dhcp Pd was studied in SCAN (remark: doubtful), where its density of states within about 0.4 eV of the Fermi level equals 1.653 states/eV per atom.